Calculated properties

| Compound | Symmetry | System | Theory | Mean κ_lat at room temperature obtained by solving the phonon Boltzmann equation with r2SCAN force constants [W/mK] | Lattice thermal conductivity along the least conductive direction at room temperature (BTE, r2SCAN) [W/mK] | Lattice thermal conductivity anisotropy ratio κ_max/κ_min at room temperature (BTE, r2SCAN) | Mean relative phonon linewidth at room temperature (r2SCAN) [%] | Coherence fraction κC/(κP + κC) at room temperature from r2SCAN BTE calculations [%] |
|---|---|---|---|---|---|---|---|---|
| In2AsP | I-42d | temperature: 300 | Boltzmann equation in r2SCAN | 39.06 | 38.42 | 1.02 | 0.8 | 0.61 |